Simulation summary

SCAN gives Sn2BiSbS5 in Cmc21 (remark: doubtful: it includes the strain energy of another functional's geometry) a ΔH_f of -0.3 eV/atom.
vdW-DF-cx gives Sc5In2N7 in C2/m (C2/m order with 48% unlike pairs) a ΔH_f of -1.7 eV/atom.
DFT (PBEsol) gives BaIrO6Rh in P-31m a ΔH_f of -1.3 eV/atom.
rSCAN gives CsGaSe2 in C2/c (remark: doubtful: it includes the strain energy of another functional's geometry) a ΔH_f of -1.1 eV/atom.